Calculated properties

Q: What does rVV10 give for a 2D slab of TeSe2 [R-3m, no. 166] (3-layer)?
A: The valence band maximum below the vacuum level is 5.69 eV.

Q: What does SOGGA give for ordered Mo1.5W0.5Sb3 [Cm, no. 8]?
A: The formation energy per atom is 0.00 eV atom⁻¹.

Task: estimate the DFT (LDA) result for the In_Ti defect (7-fold site) in Ti3B4 [C2/m, no. 12] (1/15 substitution).
Answer: average DOS within approximately ±0.4 eV of the Fermi level 0.379 states/eV per atom

Task: estimate the DFT (LDA) result for the (010) face of Ta5Mo [Cmmm, no. 65] (film thickness 20.8 Å).
Answer: WF 4.99 eV

Task: estimate the DFT (LDA) result for Mg5Pt6Ni [Immm].
Answer: average DOS within approximately ±0.4 eV of the Fermi level 0.512 states/eV per atom

Task: estimate the DFT (r2SCAN) result for the (100) face of In3Ga2As3Sb2 [Imm2, no. 44] (film thickness 6.5 Å).
Answer: surface energy per unit area 0.54 J/m^2

Q: What does HSE12s give for the neutral Nb_Al defect in AlNbO4 [C2/c, no. 15] (24 atoms per supercell) (remark: doubtful: a hybrid seldom loses a moment, so this one has probably kept a false state from its start)?
A: The calculated largest energy gap near the Fermi level is 3.139 eV, the calculated E_gap (HOMO-LUMO) is 0.764 eV, the net μ_spin per cell is 0.000 Bohr magnetons and the largest local magnetic moment (spin contribution) is 0.709 Bohr magnetons.

When bulk GeS2 (amorphous) is measured, the optical gap is 3.15 eV.
Q: What does hybrid DFT (HSE06) give for the (010) face of GeS2 [Fdd2, no. 43] (film thickness 20.7 Å)?
A: The calculated electronic band gap is 2.73 eV.

Q: What does DFT-PBEsol give for the Al_Ge defect (site 2 of 3) in TiGe3O8 [Pmmm, no. 47] (1/9 substitution)?
A: The energy of substitution is -1.83 eV.

Q: What does DFT (r2SCAN) give for Ag substituting for Mg (next to 5 S and 1 Se) in Mg4Pb4S7Se [C2/m] (1 in 8)?
A: The a-axis lattice constant is 26.49 Å, the cell length b is 3.967 Å, the lattice parameter c is 6.854 Å, the ⟨d_NN⟩ (dopant site, 6-fold coordination) is 2.782 Å and the change in cell volume per atom is 0.024 %.

Task: estimate the SOGGA11 result for Sr4Ca6PdIr3 [P1, no. 1] (remark: doubtful: it includes the strain energy of another functional's geometry).
Answer: formation energy per atom -0.16 eV atom⁻¹

Task: estimate the TM result for the neutral Kr_i defect in KNiRhCl6 [P312, no. 149] (27 atoms per supercell).
Answer: net μ_spin per cell 6 Bohr magnetons and largest local magnetic moment (spin contribution) 1.541 Bohr magnetons